Relaxed structures from a DFT study of these cases:
- an O vacancy with 2 N in place of 2 O beside it near the interface of amorphous Al2O3 on amorphous SiO2
- an O vacancy near the interface of amorphous Al2O3 on amorphous SiO2

They can include metastable forms and reference structures, such as a clean host or a free molecule. Learned potentials proposed many of the starting structures, and made any amorphous part.

A periodic cell (Al52N2O145Si35, charge +2), relaxed in HSE06:
234
Lattice="11 0 0 0 11 0 0 0 24.3453" pbc="T T T"
Al 2.423 8.417 0.023
Al 5.383 0.98 0.121
Al 2.575 2.917 0.093
O 2.919 6.367 0.177
O 1.123 1.969 0.347
Si 7.167 7.435 0.284
Si 8.93 5.169 0.378
O 4.228 8.704 0.385
O 4.133 2.163 0.489
Al 6.052 4.848 0.572
O 2.419 10.303 0.552
Al 0.924 0.223 0.705
Al 10.58 2.837 0.732
O 9.461 1.585 0.933
O 7.7 4.35 1.145
O 6.111 6.556 1.213
Al 9.902 7.747 1.242
O 8.149 8.287 1.303
Al 3.837 10.038 1.588
O 2.74 3.744 1.716
O 9.545 6.019 1.655
O 1.923 8.033 1.699
O 5.141 0.215 1.76
Al 2.456 6.359 1.905
Al 4.24 2.93 2.148
O 5.491 4.111 2.065
Al 8.502 1.222 2.273
O 10.989 3.569 2.32
O 0.68 10.882 2.465
O 10.58 8.468 2.635
O 7.503 10.823 2.684
Al 7.14 4.09 2.949
Al 10.402 5.144 2.924
O 1.232 5.575 2.907
Al 5.509 6.76 2.948
Al 7.487 9.088 2.862
Al 1.286 9.217 2.88
O 7.15 2.256 3.057
Al 1.613 3.733 3.077
O 5.914 8.424 3.07
O 3.75 6.44 3.179
O 3.115 9.896 3.183
Al 5.986 0.846 3.264
O 9.654 1.42 3.586
O 4.45 2.026 3.648
Al 0.325 1.011 3.796
O 1.679 2.089 3.843
O 8.829 4.146 3.753
O 6.459 5.572 3.954
O 8.498 8.549 4.191
O 10.078 6.19 4.27
O 2.741 4.108 4.434
Al 10.271 7.937 4.378
O 1.014 8.612 4.555
Al 3.079 5.773 4.748
Al 3.882 10.371 4.681
Al 8.944 2.534 4.829
O 5.591 10.93 4.774
Al 3.148 2.383 4.977
O 0.139 0.032 5.338
Al 9.047 5.157 5.34
O 8.133 1.055 5.528
O 2.915 0.57 5.567
O 10.534 2.644 5.646
O 3.608 8.893 5.654
O 4.431 5.678 5.816
Al 6.218 5.925 5.819
Al 8.003 8.12 5.843
Al 9.478 0.064 5.971
O 8.157 3.662 6.029
Al 1.932 8.335 5.986
O 7.983 6.324 6.079
O 2.013 6.577 6.073
O 6.164 7.742 6.148
O 9.913 7.97 6.194
Al 6.606 0.309 6.287
Al 1.488 0.157 6.516
O 8.177 9.839 6.509
O 3.49 3.002 6.705
O 10.277 5.223 6.657
Al 4.868 8.665 6.836
Al 10.834 3.626 7.012
O 6.219 1.73 7.169
O 6.053 4.68 7.211
Al 7.024 3.213 7.272
Al 4.3 4.546 7.277
O 1.655 9.538 7.348
O 5.839 10.048 7.335
Al 9.864 6.738 7.544
O 9.943 0.113 7.717
O 1.396 4.084 7.68
Al 1.745 5.803 7.711
O 1.351 1.398 7.751
Al 8.866 9.79 8.151
Al 2.514 2.783 8.302
O 3.401 5.751 8.342
O 0.46 6.817 8.418
O 10.033 2.926 8.485
O 8.959 8.116 8.525
O 4.08 8.803 8.47
Al 10.824 1.33 8.692
O 8.816 5.703 8.799
Al 2.485 9.386 8.974
Al 5.739 9.561 9.037
O 7.352 3.361 9.083
O 4.155 3.538 9.097
O 7.683 10.362 9.327
Al 8.964 4.048 9.417
Al 7.913 7.083 9.468
O 6.33 7.95 9.636
Al 5.785 3.672 9.87
O 5.155 10.937 9.936
O 1.715 2.578 9.993
O 2.545 10.812 10.013
Al 3.599 5.27 10.164
Al 0.645 6.848 10.202
O 1.885 8.181 10.21
N 10.874 0.429 10.277
O 1.652 5.365 10.262
N 7.963 0.145 10.487
O 5.522 5.269 10.454
Al 6.32 0.793 10.92
Al 1.538 1.068 10.973
O 9.601 4.032 11.034
Si 9.49 0.425 11.103
O 3.948 6.848 11.089
O 10.238 7.375 11.086
O 7.762 6.674 11.159
Al 5.832 6.941 11.202
O 5.989 2.511 11.268
Al 1.404 3.859 11.326
Al 3.91 10.698 11.264
Si 2.826 7.901 11.592
O 3.207 4.053 11.734
O 3.539 9.217 12.026
Si 9.026 7.139 12.127
O 5.484 0.041 12.242
O 2.964 0.887 12.205
O 0.709 2.17 12.266
O 9.406 0.941 12.587
O 7.533 4.083 12.597
Si 9.136 4.358 12.564
O 1.773 7.233 12.592
O 0.767 4.801 12.668
O 5.993 7.815 12.727
Si 6.354 3.075 12.848
O 8.519 8.39 13.021
O 9.302 5.872 13.068
Si 10.492 1.961 13.348
Si 3.533 4.017 13.349
O 5.139 3.896 13.471
O 9.731 3.326 13.629
Si 1.464 5.932 13.556
O 6.734 1.724 13.659
Si 5.91 0.308 13.784
Si 7.031 8.456 13.775
Si 3.087 1.097 13.854
O 2.916 5.333 14.047
O 2.917 2.69 14.055
O 6.776 10.04 14.187
O 1.984 0.164 14.525
O 4.501 0.605 14.489
O 0.533 6.467 14.727
O 10.748 1.298 14.764
O 7.061 7.714 15.199
Si 0.859 0.519 15.638
Si 10.915 6.499 16.214
O 0.268 10.216 16.304
O 9.777 5.37 16.446
O 10.226 7.931 16.529
O 1.518 1.47 16.717
Si 6.858 7.815 16.81
O 1.15 6.286 17.206
O 5.357 7.34 17.169
O 7.123 9.38 17.265
Si 10.632 9.225 17.406
O 7.728 6.646 17.503
O 8.135 1.134 17.624
O 1.724 3.794 17.67
Si 8.797 5.469 17.749
O 8.166 3.963 17.95
O 3.189 8.371 17.949
Si 1.775 2.257 18.083
Si 7.937 10.543 18.11
Si 1.86 5.287 18.237
O 9.419 9.932 18.173
O 3.411 5.743 18.268
Si 4.217 7.157 18.271
Si 7.982 2.477 18.601
O 0.661 8.821 18.562
O 3.235 1.913 18.689
O 9.693 6.056 18.974
Si 2.173 8.966 19.049
O 0.691 1.788 19.205
O 6.498 2.253 19.238
O 2.493 10.508 19.283
O 7.2 10.716 19.548
O 1.088 5.296 19.666
O 4.773 7.29 19.807
Si 3.27 0.789 19.855
O 9.022 2.396 19.86
O 4.766 0.411 20.192
Si 6.282 0.92 20.155
Si 10.639 5.745 20.256
O 2.396 8.103 20.395
Si 0.78 1.421 20.797
O 9.719 4.683 21.042
Si 3.745 7.503 21.047
O 2.379 1.317 21.125
Si 9.541 3.123 21.222
O 0.031 0.08 21.269
O 10.957 6.821 21.386
O 0.016 2.574 21.623
O 6.599 1.278 21.674
O 3.45 6.17 21.89
O 4.376 8.573 22.079
O 9.928 8.966 22.139
O 8.498 2.861 22.427
Si 10.144 10.509 22.512
Si 0.006 7.851 22.61
O 8.722 0.244 22.666
Si 7.724 1.491 22.801
O 1.511 8.329 22.94
O 2.528 4.089 23.227
Si 3.473 5.377 23.284
Si 5.089 9.142 23.37
O 5.096 10.711 23.38
O 4.993 4.918 23.618
O 6.527 8.422 23.576
O 7.987 6.229 23.889
O 10.861 10.517 23.945
O 10.474 7.324 24.054
O 6.933 1.655 24.208
O 10.051 4.227 24.165

A periodic cell (Al52N2O145Si35, charge +1, net moment 1 μB), relaxed in HSE06:
234
Lattice="11 0 0 0 11 0 0 0 24.3453" pbc="T T T"
Al 2.393 8.402 0.03
Al 5.376 1.014 0.122
Al 2.528 2.927 0.133
O 2.888 6.357 0.195
Si 7.128 7.427 0.268
O 1.075 1.973 0.366
Si 8.91 5.167 0.413
O 4.194 8.714 0.356
O 4.097 2.171 0.512
Al 6.016 4.833 0.583
O 2.379 10.295 0.577
Al 0.887 0.231 0.72
Al 10.544 2.823 0.839
O 7.665 4.364 1.147
O 9.486 1.542 1.187
O 6.07 6.554 1.194
Al 9.853 7.775 1.216
O 8.09 8.303 1.285
O 9.573 6.048 1.641
Al 3.83 10.041 1.576
O 5.149 0.203 1.737
O 1.851 7.997 1.68
O 2.668 3.724 1.763
Al 2.398 6.326 1.929
O 5.462 4.113 2.077
Al 4.195 2.957 2.175
O 10.951 3.554 2.399
Al 8.525 1.265 2.548
O 0.645 10.875 2.474
O 10.497 8.556 2.592
Al 7.412 9.103 2.849
Al 1.265 9.202 2.848
O 7.502 10.845 2.776
Al 5.443 6.771 2.924
Al 7.149 4.108 2.985
Al 10.34 5.154 2.984
O 1.21 5.55 2.968
O 5.822 8.45 3.004
O 7.114 2.271 3.103
Al 5.95 0.869 3.248
Al 1.552 3.707 3.185
O 3.696 6.446 3.184
O 3.089 9.88 3.159
O 4.451 1.999 3.631
O 8.778 4.37 3.678
Al 0.359 0.905 3.864
O 1.69 2.021 3.892
O 6.377 5.606 3.939
O 9.62 1.321 3.957
O 8.382 8.518 4.179
O 10.14 6.281 4.315
Al 10.203 8.009 4.307
O 2.8 4.084 4.429
O 0.994 8.535 4.476
Al 3.9 10.269 4.657
O 5.601 10.828 4.695
Al 3.031 5.774 4.773
Al 3.189 2.356 4.978
Al 9.145 5.15 5.324
Al 9.414 2.357 5.379
O 10.852 3.331 5.387
O 0.356 10.902 5.382
O 3.073 0.544 5.583
O 3.563 8.795 5.598
O 4.399 5.761 5.841
Al 6.223 5.929 5.753
Al 7.918 8.168 5.87
Al 1.865 8.332 5.944
O 8.352 3.606 6.042
O 8.029 6.359 6.015
O 1.977 6.595 6.127
O 9.887 8.41 6.127
O 6.132 7.715 6.191
Al 6.448 0.023 6.274
Al 9.865 10.398 6.318
Al 1.67 0.177 6.55
O 7.989 10.006 6.486
O 9.56 1.178 6.671
O 6.575 1.628 6.72
O 3.517 2.976 6.685
O 10.285 5.435 6.725
Al 4.706 8.464 6.878
Al 10.966 3.876 7.023
O 6.077 4.586 7.009
Al 7.1 3.171 7.166
Al 4.309 4.564 7.265
O 1.678 9.536 7.311
O 5.553 9.957 7.281
Al 9.757 6.823 7.625
O 1.28 1.452 7.672
O 1.518 4.221 7.688
Al 1.786 5.94 7.84
O 10.076 10.392 8.113
Al 10.521 1.242 8.33
Al 2.502 2.812 8.259
O 3.491 5.865 8.339
O 8.545 8.063 8.288
Al 8.467 9.807 8.342
O 10.084 3.063 8.357
O 0.392 6.964 8.446
O 3.929 8.711 8.498
O 8.718 5.706 8.794
O 7.333 3.327 8.969
O 4.218 3.617 8.972
Al 2.37 9.383 8.988
Al 5.56 9.558 9.025
Al 8.969 4.03 9.342
Al 7.659 6.996 9.38
O 7.233 10.37 9.368
O 6.138 7.913 9.62
O 4.948 0.069 9.731
Al 5.79 3.668 9.831
O 1.888 2.718 9.95
O 2.42 10.838 9.956
Al 3.654 5.333 10.126
N 10.814 0.844 10.153
O 1.672 5.463 10.158
Al 0.606 6.902 10.227
O 1.839 8.212 10.274
O 5.566 5.304 10.387
Al 6.463 0.618 10.549
Al 1.531 1.208 10.805
O 9.727 4.128 10.909
N 8.141 1.137 10.996
O 5.822 2.436 11.113
O 7.71 6.759 11.107
O 3.937 6.862 11.119
O 10.211 7.419 11.09
Al 3.902 10.797 11.135
Al 5.79 6.967 11.228
Si 9.706 0.799 11.307
Al 1.458 3.958 11.267
Si 2.851 7.966 11.602
O 3.26 4.176 11.67
O 3.606 9.293 11.903
O 5.64 10.93 11.977
O 2.98 0.963 12.085
Si 8.982 7.14 12.088
O 0.868 2.391 12.225
O 7.55 3.985 12.261
Si 9.126 4.335 12.403
Si 6.359 2.994 12.603
O 0.827 4.962 12.584
O 1.874 7.37 12.712
O 5.968 7.763 12.784
O 10.063 0.737 12.86
O 9.221 5.829 12.985
O 8.508 8.353 13.039
O 5.245 3.908 13.329
Si 3.639 4.062 13.269
Si 10.774 2.122 13.426
Si 5.984 0.268 13.524
O 6.78 1.697 13.478
O 9.702 3.298 13.47
Si 1.557 5.995 13.55
Si 3.152 1.135 13.714
Si 7.03 8.444 13.778
O 3.044 2.725 13.979
O 2.998 5.346 14.017
O 6.802 10.038 14.107
O 4.565 0.552 14.228
O 2.033 0.255 14.453
O 0.608 6.44 14.747
O 0.147 1.855 14.953
O 7.063 7.752 15.231
Si 1.031 0.692 15.652
Si 10.954 6.565 16.202
O 0.186 10.453 16.184
O 9.775 5.479 16.435
O 10.34 8.046 16.433
O 1.871 1.337 16.837
Si 6.861 7.87 16.831
O 5.383 7.336 17.205
O 1.136 6.314 17.255
O 7.093 9.444 17.274
Si 10.672 9.379 17.282
O 8.147 1.204 17.598
O 7.772 6.747 17.551
O 1.737 3.784 17.657
Si 8.818 5.543 17.751
O 8.182 4.034 17.94
O 3.215 8.381 17.923
Si 1.897 2.268 18.138
O 9.427 9.987 18.084
Si 7.95 10.608 18.073
Si 1.861 5.281 18.237
O 3.413 5.743 18.257
Si 4.219 7.157 18.278
O 0.725 9.022 18.433
Si 8.001 2.541 18.579
O 3.318 2.048 18.874
O 9.729 6.089 18.98
Si 2.213 9.036 18.997
O 0.762 1.773 19.204
O 6.518 2.306 19.221
O 2.613 10.554 19.266
O 7.257 10.782 19.535
O 1.103 5.271 19.677
O 9.049 2.454 19.835
O 4.732 7.289 19.828
Si 3.328 0.821 19.933
Si 6.325 0.972 20.142
O 4.825 0.426 20.238
Si 10.663 5.761 20.262
O 2.358 8.146 20.345
Si 0.801 1.43 20.803
Si 3.686 7.537 21.047
O 9.727 4.721 21.058
O 2.381 1.263 21.196
Si 9.574 3.154 21.211
O 10.978 0.129 21.258
O 10.984 6.852 21.373
O 0.062 2.626 21.586
O 6.629 1.352 21.652
O 3.394 6.213 21.914
O 4.328 8.629 22.05
O 9.926 8.997 22.103
O 8.556 2.863 22.427
Si 10.116 10.535 22.507
Si 0.005 7.889 22.593
O 8.69 0.254 22.707
Si 7.723 1.531 22.804
O 1.515 8.357 22.921
O 2.513 4.087 23.246
Si 3.446 5.385 23.295
Si 5.062 9.159 23.349
O 5.117 10.729 23.381
O 6.48 8.391 23.538
O 4.973 4.931 23.609
O 7.996 6.241 23.897
O 10.845 10.543 23.93
O 10.463 7.384 24.033
O 6.904 1.734 24.18
O 10.014 4.183 24.227

A periodic cell (Al52N2O145Si35, charge +1, net moment 1 μB), relaxed in HSE06:
234
Lattice="11 0 0 0 11 0 0 0 24.3453" pbc="T T T"
Al 2.368 8.433 0.046
Al 5.357 1.043 0.114
Al 2.494 2.937 0.148
O 2.882 6.364 0.218
Si 7.109 7.452 0.255
O 1.037 1.985 0.364
Si 8.89 5.194 0.423
O 4.163 8.761 0.351
O 4.077 2.201 0.508
Al 5.997 4.857 0.59
O 2.324 10.32 0.592
Al 0.821 0.252 0.747
Al 10.517 2.852 0.847
O 9.475 1.554 1.189
O 7.645 4.39 1.157
O 6.053 6.58 1.187
Al 9.84 7.79 1.208
O 8.082 8.337 1.251
Al 3.793 10.089 1.573
O 5.128 0.234 1.723
O 9.542 6.072 1.658
O 1.856 8.016 1.699
O 2.627 3.72 1.784
Al 2.386 6.343 1.945
O 5.435 4.143 2.082
Al 4.171 2.984 2.175
O 10.921 3.591 2.401
O 0.602 10.902 2.506
Al 8.507 1.3 2.555
O 10.504 8.571 2.569
Al 7.409 9.136 2.819
Al 1.248 9.23 2.848
O 7.491 10.876 2.761
Al 5.434 6.801 2.919
Al 7.129 4.141 2.997
Al 10.318 5.183 3.004
O 1.199 5.571 2.991
O 5.826 8.474 2.994
O 7.089 2.305 3.096
Al 5.926 0.895 3.244
Al 1.514 3.723 3.214
O 3.691 6.462 3.193
O 3.051 9.932 3.152
O 4.407 2.025 3.626
O 8.755 4.41 3.715
Al 0.31 0.901 3.916
O 1.629 2.042 3.938
O 6.353 5.63 3.94
O 9.6 1.405 3.961
O 8.401 8.485 4.101
O 10.143 6.329 4.321
Al 10.176 8.054 4.298
O 2.781 4.101 4.45
O 0.927 8.603 4.495
Al 3.864 10.317 4.658
O 5.547 10.875 4.658
Al 3.031 5.791 4.777
Al 3.159 2.365 4.979
Al 9.408 2.474 5.351
O 10.85 3.461 5.369
Al 9.132 5.261 5.356
O 3.478 8.791 5.503
O 0.226 10.929 5.465
O 2.991 0.559 5.588
Al 6.22 5.974 5.752
Al 7.866 8.268 5.783
O 4.388 5.802 5.868
Al 1.813 8.357 5.94
O 7.988 6.45 6.006
O 8.395 3.716 6.09
O 1.978 6.625 6.138
O 6.1 7.769 6.143
O 9.824 8.416 6.222
O 7.931 10.076 6.173
Al 6.435 0.057 6.265
Al 9.667 10.494 6.44
Al 1.596 0.177 6.563
O 6.532 1.709 6.601
O 9.507 1.319 6.691
O 3.521 2.99 6.692
O 10.291 5.593 6.753
Al 4.629 8.454 6.751
Al 10.975 4.035 6.987
O 6.091 4.615 6.995
Al 7.114 3.197 7.129
O 5.328 10.022 7.107
Al 4.343 4.562 7.27
O 1.664 9.543 7.336
Al 9.843 7.058 7.633
O 1.267 1.482 7.684
O 1.537 4.269 7.682
Al 1.843 5.981 7.846
Al 2.498 2.829 8.216
O 10.049 10.617 8.245
Al 10.5 1.424 8.255
O 10.156 3.202 8.357
O 3.528 5.824 8.375
O 3.933 8.607 8.42
O 0.492 7.032 8.481
O 8.808 8.306 8.634
O 8.756 5.856 8.763
Al 5.549 9.552 8.822
O 7.061 10.602 8.825
O 7.431 3.377 8.922
O 4.308 3.588 8.991
Al 2.42 9.332 8.978
Al 8.657 9.999 9.124
Al 9.007 4.187 9.275
Al 7.787 7.146 9.435
O 6.229 7.993 9.633
Al 5.898 3.619 9.816
O 4.945 10.86 9.813
O 1.943 2.698 9.926
O 2.417 10.762 10.008
Al 3.747 5.286 10.134
N 10.836 0.977 10.227
O 1.696 5.446 10.207
Al 0.669 6.905 10.263
O 1.919 8.195 10.316
O 5.637 5.246 10.436
Al 6.585 0.348 10.489
Al 1.69 1.193 10.814
N 8.376 10.705 10.849
O 9.742 4.146 10.868
O 6.175 2.256 11.001
O 4.014 6.847 11.114
O 7.78 6.766 11.14
Al 1.515 3.938 11.247
Al 5.865 6.953 11.222
O 10.295 7.426 11.166
Al 3.969 10.668 11.231
Si 9.693 0.43 11.371
O 3.322 4.113 11.641
Si 2.905 7.905 11.648
O 5.704 10.866 12.007
O 3.092 0.942 12.092
O 0.894 2.297 12.145
Si 9.049 7.125 12.138
O 3.579 9.24 12.085
O 7.616 3.948 12.275
Si 9.187 4.32 12.382
Si 6.502 2.857 12.551
O 0.917 4.808 12.662
O 1.9 7.238 12.694
O 6.022 7.725 12.796
O 10.05 0.709 12.877
O 9.304 5.791 12.998
O 8.571 8.288 13.139
O 5.299 3.68 13.229
Si 3.712 3.976 13.233
O 6.964 1.587 13.437
Si 10.826 2.085 13.382
O 9.762 3.255 13.422
Si 6.082 0.209 13.54
Si 1.651 5.885 13.581
Si 3.242 1.104 13.733
Si 7.069 8.381 13.821
O 3.05 2.688 13.973
O 3.138 5.287 13.988
O 4.681 0.591 14.242
O 6.846 9.972 14.166
O 2.136 0.197 14.458
O 0.736 6.329 14.799
O 0.242 1.812 14.89
O 7.057 7.678 15.267
Si 1.1 0.65 15.628
O 0.222 10.427 16.138
Si 0.025 6.51 16.225
O 9.825 5.445 16.44
O 10.422 8.005 16.389
O 1.915 1.309 16.819
Si 6.88 7.814 16.869
Si 10.71 9.349 17.238
O 1.164 6.275 17.324
O 5.421 7.247 17.259
O 7.096 9.396 17.297
O 8.183 1.163 17.585
O 7.829 6.716 17.572
O 1.724 3.732 17.687
Si 8.867 5.502 17.757
O 8.225 3.994 17.923
O 3.225 8.284 17.905
O 9.447 9.937 18.024
Si 1.909 2.211 18.143
Si 7.975 10.568 18.066
Si 1.883 5.22 18.29
O 3.441 5.659 18.304
Si 4.236 7.082 18.312
O 0.757 9.025 18.401
Si 8.037 2.503 18.567
O 3.329 2.016 18.889
O 9.777 6.033 18.99
Si 2.244 8.992 18.965
O 0.777 1.659 19.181
O 6.547 2.274 19.189
O 2.703 10.499 19.194
O 7.301 10.761 19.536
O 1.13 5.206 19.73
O 9.078 2.422 19.829
Si 3.36 0.764 19.919
O 4.728 7.262 19.86
Si 6.359 0.953 20.131
O 4.863 0.401 20.233
Si 10.685 5.712 20.293
O 2.351 8.131 20.332
Si 0.812 1.365 20.794
O 9.726 4.684 21.08
Si 3.671 7.538 21.065
O 2.387 1.148 21.179
Si 9.62 3.109 21.207
O 10.927 0.124 21.293
O 0.002 6.816 21.39
O 0.136 2.625 21.527
O 6.661 1.374 21.63
O 3.372 6.225 21.939
O 4.303 8.656 22.043
O 9.924 8.957 22.108
O 8.654 2.764 22.447
Si 10.078 10.494 22.535
Si 0.011 7.862 22.603
O 8.625 0.159 22.739
Si 7.731 1.492 22.812
O 1.513 8.358 22.923
O 2.489 4.099 23.264
Si 3.428 5.393 23.317
Si 5.036 9.191 23.343
O 5.098 10.762 23.363
O 6.447 8.41 23.527
O 4.958 4.938 23.612
O 7.98 6.262 23.895
O 10.477 7.356 24.044
O 10.802 10.515 23.961
O 6.893 1.745 24.166
O 9.988 4.209 24.23

A periodic cell (Al52N2O145Si35), relaxed in HSE06:
234
Lattice="11 0 0 0 11 0 0 0 24.3453" pbc="T T T"
Al 5.217 1.072 0.096
Al 2.26 8.378 0.095
Al 2.356 2.987 0.24
O 2.764 6.38 0.293
O 4.054 8.751 0.342
O 0.927 1.988 0.363
Si 7.035 7.507 0.366
Si 8.766 5.195 0.502
O 3.964 2.257 0.552
Al 5.835 4.923 0.635
O 2.208 10.299 0.55
Al 0.723 0.243 0.695
Al 10.403 2.854 0.849
O 9.367 1.542 1.194
O 7.468 4.404 1.152
O 5.931 6.627 1.234
Al 9.757 7.717 1.369
O 8.016 8.312 1.41
Al 3.658 10.083 1.545
O 4.992 0.222 1.681
O 9.438 5.999 1.77
O 1.768 8.026 1.772
O 2.474 3.761 1.872
O 5.274 4.208 2.131
Al 2.283 6.341 2.053
Al 4.017 3.038 2.237
O 10.843 3.57 2.377
Al 8.355 1.279 2.519
O 0.506 10.901 2.462
O 10.396 8.582 2.696
O 7.361 10.86 2.758
Al 1.123 9.216 2.927
O 6.914 2.279 3.008
Al 6.962 4.127 2.975
Al 5.348 6.834 2.996
O 5.712 8.513 3.022
Al 7.326 9.126 2.98
O 1.059 5.617 3.056
O 2.923 9.965 3.131
Al 5.791 0.877 3.172
Al 10.227 5.117 3.187
O 3.612 6.457 3.296
Al 1.335 3.792 3.402
O 4.287 2.005 3.619
O 8.621 4.131 3.599
Al 0.233 0.933 3.837
O 9.459 1.397 3.975
O 1.511 2.079 4.022
O 6.34 5.666 3.96
O 9.839 6.407 4.33
O 8.293 8.566 4.306
O 2.77 4.082 4.506
Al 10.049 8.134 4.468
O 0.858 8.582 4.602
Al 3.744 10.369 4.605
O 5.425 10.953 4.651
Al 9.398 3.033 4.78
O 10.877 4.048 4.845
Al 3.048 5.749 4.925
Al 3.101 2.356 5.011
O 0.121 10.96 5.343
O 3.416 8.88 5.509
O 2.89 0.568 5.57
Al 9.167 5.683 5.738
Al 6.184 6.076 5.784
O 8.004 10.471 5.903
Al 9.489 0.442 6.01
O 4.41 5.741 5.989
O 5.996 7.925 5.953
Al 1.803 8.266 6.016
Al 6.432 0.238 6.134
O 8.647 4.019 6.138
Al 7.838 8.473 6.103
O 2.011 6.553 6.205
O 10.08 2.12 6.268
O 7.835 6.598 6.282
O 9.747 8.243 6.373
Al 1.476 0.082 6.493
O 6.91 1.821 6.562
Al 4.676 8.728 6.667
O 3.635 2.91 6.778
Al 10.761 3.84 6.768
O 6.193 4.604 6.921
O 10.442 5.627 6.956
Al 7.356 3.356 7.134
O 5.454 10.238 7.174
O 1.686 9.523 7.349
O 1.424 4.086 7.354
Al 4.488 4.452 7.374
O 1.305 1.379 7.629
O 9.763 0.133 7.751
Al 10.098 7.2 7.819
Al 2.355 2.76 8.031
Al 1.705 5.737 7.957
O 7.516 9.003 8.04
Al 10.697 1.5 8.422
O 0.771 7.231 8.443
O 4.114 8.593 8.362
O 10.279 3.238 8.51
O 3.414 5.472 8.525
Al 8.881 9.978 8.699
Al 5.816 9.337 8.787
O 7.724 3.53 8.892
O 8.942 6.102 8.882
Al 2.545 9.247 8.939
O 4.853 3.649 9.102
O 9.598 8.455 9.16
Al 9.242 4.402 9.348
Al 8.063 7.529 9.523
O 2.088 2.686 9.789
O 2.771 10.761 9.842
O 5.496 10.787 9.775
Al 6.36 3.694 9.946
O 1.142 5.322 9.925
O 6.33 7.965 9.863
N 0.084 0.667 10.056
Al 4.181 5.097 10.158
Al 0.665 7.014 10.248
N 8.348 10.974 10.223
O 2.094 8.134 10.345
Al 6.734 0.57 10.743
Al 1.78 1.146 10.672
O 5.988 5.217 10.7
Si 9.732 0.52 10.925
O 9.501 4.232 11.049
Al 1.496 3.98 11.093
O 4.179 6.7 11.096
Al 4.178 10.658 11.055
O 6.573 2.372 11.185
O 8.043 6.981 11.225
Al 6.097 6.936 11.336
O 3.323 4.136 11.538
O 10.595 7.538 11.504
Si 3.142 7.84 11.615
O 3.939 9.167 11.854
O 3.152 0.829 11.997
O 0.928 2.341 12.005
O 5.778 0.026 12.106
Si 9.238 7.275 12.304
O 9.675 1.048 12.42
O 1.034 4.977 12.498
Si 9.203 4.461 12.613
Si 6.603 2.913 12.812
O 2.231 7.33 12.83
O 7.652 4.078 12.884
O 6.146 7.659 12.927
Si 10.758 2.088 13.133
O 5.215 3.581 13.216
Si 3.645 3.906 13.157
O 9.375 5.939 13.194
O 8.663 8.434 13.29
O 10.026 3.436 13.523
Si 1.75 5.939 13.542
Si 3.208 1.02 13.64
Si 6.06 0.244 13.689
O 6.951 1.614 13.707
O 2.946 2.603 13.836
Si 7.144 8.393 13.935
O 3.151 5.188 13.994
O 4.616 0.581 14.297
O 6.788 9.966 14.273
O 2.138 0.067 14.362
O 0.047 1.419 14.55
O 0.801 6.31 14.779
Si 1.019 0.517 15.45
O 7.121 7.668 15.37
O 0.254 10.295 16.116
Si 0.056 6.441 16.197
O 9.848 5.385 16.441
O 10.415 7.916 16.398
O 1.721 1.394 16.584
Si 6.887 7.737 16.96
Si 10.701 9.266 17.231
O 1.164 6.2 17.33
O 5.441 7.108 17.332
O 7.047 9.318 17.413
O 8.164 1.094 17.569
O 7.867 6.657 17.645
O 1.506 3.665 17.751
Si 8.905 5.435 17.769
O 8.241 3.932 17.885
O 3.164 8.039 17.877
Si 1.74 2.107 18.015
O 9.431 9.877 17.998
Si 7.96 10.514 18.096
Si 1.834 5.134 18.319
O 3.428 5.46 18.294
Si 4.212 6.892 18.328
O 0.737 8.954 18.412
Si 8.02 2.45 18.529
O 3.179 1.923 18.735
Si 2.255 8.889 18.889
O 2.837 10.375 18.881
O 0.647 1.411 19.012
O 9.797 5.917 19.035
O 6.512 2.257 19.118
O 7.288 10.766 19.562
Si 3.3 0.649 19.73
O 9.031 2.359 19.807
O 1.158 5.224 19.795
O 4.645 7.107 19.887
O 4.807 0.431 20.15
Si 6.31 0.965 20.094
O 2.357 8.2 20.349
Si 10.683 5.635 20.365
Si 0.692 1.153 20.634
O 2.259 0.851 20.973
O 9.751 4.56 21.124
Si 3.626 7.513 21.091
O 10.693 0.013 21.163
Si 9.634 2.982 21.189
O 0.17 2.485 21.37
O 10.927 6.719 21.505
O 6.589 1.435 21.585
O 3.225 6.25 21.996
O 4.361 8.594 22.033
O 9.818 8.854 22.16
O 8.733 2.562 22.452
Si 9.921 10.419 22.482
Si 10.925 7.801 22.698
O 8.425 10.998 22.693
Si 7.649 1.408 22.789
O 1.428 8.323 22.955
O 2.347 4.129 23.33
O 4.936 10.785 23.342
Si 3.289 5.418 23.373
Si 4.963 9.207 23.37
O 4.825 4.972 23.638
O 6.405 8.515 23.662
O 10.708 10.6 23.852
O 7.915 6.33 23.99
O 6.793 1.696 24.126
O 9.817 4.2 24.241
O 10.433 7.379 24.186
